Simulation summary

Within DFT-HSE06, interstitial N in monoclinic HfO2 [P21/c] (charge +2, spin 1/2, about C1 symmetry, nucleus: O with 1 N at 1.36 Å and 3 Hf at 2.24 to 2.42 Å, 1.36 Å from the atom with the most spin) is found to have a PAW-sphere p spin population of the atom of 0.081 electrons.